First-principles data

When antimony at the arsenic position in H2CuFe2As2O10 (P-1) (1 in 4) is calculated with DFT-PBEsol (remark: not the ground state; doubtful), the net spin moment of the cell is 18 μB and the largest spin moment on one atom is 3.818 μB.

When a neutral vacancy on the oxygen sublattice (site 3 of 3) in lanthanum yttrium lutetium oxide La2YLuO6 (P2_1/c) (40-atom cell) is calculated with hybrid DFT (HSE06), the theoretical widest gap near the Fermi level is 3.650 eV and the theoretical gap between filled and empty levels is 2.052 eV.

When a neutral vacancy on the magnesium sublattice in BaMg2AgIn intermetallic (I4mm) (45-atom cell, from the pure elements) is calculated with DFT-PBEsol, the defect formation energy is 1.1 eV.

We ran r²SCAN+SOC on antimony at the tantalum position (next to 13 Ta and 1 Te) in a sheet of tantalum telluride Ta5Te2 (1 in 20) (remark: doubtful: it includes the strain energy of another functional's geometry) and found that its substitution energy is 0.7 eV.

When yttrium at the molybdenum position in 2H-MoSe2 (1 in 8) is calculated with r²SCAN+D3(BJ)-ATM, the substitution energy is 0.3 eV.

When the tantalum iron boride TaFeB (P-62m) is calculated with vdW-DF2, the density of states within about 0.2 eV of the Fermi level is 0.620 states/eV per atom.

We ran PET-OMat-S+D3(BJ) (machine-learned potential) on a (11-20) slab of cesium lanthanum telluride CsLaTe2 (R-3m) (7.0 Å film) and found that its surface energy is 0.5 J/m2.

We ran DFT (LDA) on a neutral Zn vacancy (site 4 of 4) in Zn4S3Te (R3m) (32-atom cell) (remark: doubtful) and found that its net spin moment of the cell is 0.000 μB.